compound, functional, remark, valence offset (film less substrate) [eV], conduction offset (film less substrate) [eV]
cubic lithium chloride (100)/cubic aluminum phosphide (100) interface, r²SCAN+rVV10 with HSE06 band edges, -, -3.12, 2.51
antifluorite potassium telluride (111)/anosovite-type tantalum(V) nitride (110) interface, r²SCAN+rVV10 with HSE06 band edges, -, 0.427, 0.973
F-43m ZnS(100) on I4/mmm Sr2TiO4(001), r²SCAN+rVV10 with HSE06 band edges, -, 1.14, 1.01
trigonal silica(01-11)/rhombohedral aluminum fluoride (10-14) interface, r²SCAN+rVV10 with HSE06 band edges, -, 3.12, 0.241
B1 lithium fluoride (100)/cubic TbNiSb(100) interface, r²SCAN+rVV10 with HSE06 band edges, 4f levels left out, -6.69, 4.71
t-HfO2(001)/orthorhombic perovskite potassium niobate (100) interface, r²SCAN+rVV10 with HSE06 band edges, -, -2.91, 0.105
cubic lead fluoride (110)/monoclinic bismuth diselenide (100) interface, r²SCAN+rVV10 with HSE06 band edges, -, -2.41, 2.07
Fm-3m KF(100) on C2/c Li3TaO4(001), r²SCAN+rVV10 with HSE06 band edges, -, -1.92, 0.320
cubic magnesium silicide (110)/C54 RuAl2(111) interface, r²SCAN+rVV10 with HSE06 band edges, -, -0.700, -0.756
F-43m InP(110) on P42/mmc PtS(101), r²SCAN+rVV10 with HSE06 band edges, -, -0.0795, -0.264
rhombohedral SnSb2Te4(0001)/trigonal tellurium(10-10) interface, r²SCAN+rVV10 with HSE06 band edges, -, -0.0511, -0.245
orthorhombic disilicon dinitride oxide (110)/trigonal SrMg2N2(10-11) interface, r²SCAN+rVV10 with HSE06 band edges, -, -0.835, 2.87
P42/mnm MgF2(101) on R-3m MgB9N(0001), r²SCAN+rVV10 with HSE06 band edges, -, -5.17, 2.11
cubic gallium antimonide (110)/hexagonal SrAs(10-10) interface, r²SCAN+rVV10 with HSE06 band edges, -, 0.686, 0.729
cubic lithium chloride (100)/rhombohedral NaErS2(10-14) interface, r²SCAN+rVV10 with HSE06 band edges, 4f levels left out, -2.38, 2.38
P-3m1 SnS2(0001) on Pnma CuSbS2(001), r²SCAN+rVV10 with HSE06 band edges, -, -1.28, -0.638
cubic sodium chloride (100)/defect chalcopyrite zinc indium selenide (100) interface, r²SCAN+rVV10 with HSE06 band edges, -, -0.875, 3.99
cubic zirconium oxysulfide (110)/rhombohedral strontium cyanamide (01-12) interface, r²SCAN+rVV10 with HSE06 band edges, -, 0.246, -0.680
cubic yttrium dititanate (110)/cubic lutetium titanate (110) interface, r²SCAN+rVV10 with HSE06 band edges, -, -0.0882, 0.142
P-4m2 CdZnTe2(001) [zincblende (100)] on Pnma BaCeO3(010), r²SCAN+rVV10 with HSE06 band edges, -, 1.69, -0.682
monoclinic magnesium tungstate (010)/monoclinic nickel tungstate (010) interface, r²SCAN+rVV10 with HSE06 band edges, -, -0.743, 0.184
"hexagonal aluminum nitride (10-10)/tetragonal Ca3BN3(110) interface, fit 2", r²SCAN+rVV10 with HSE06 band edges, -, -2.27, 2.09
tetragonal lanthanum oxychloride (001)/cubic barium stannate (100) interface, r²SCAN+rVV10 with HSE06 band edges, -, -1.93, 1.09
"Fm-3m KI(110) on R32 Ga7Te10(01-12), fit 2", r²SCAN+rVV10 with HSE06 band edges, -, -1.26, 1.96